DFT (PBEsol) predicts that GaAlB2N4 (space group R3m) has a calculated smallest valence-to-conduction band gap at the same k-point of 3.518 eV.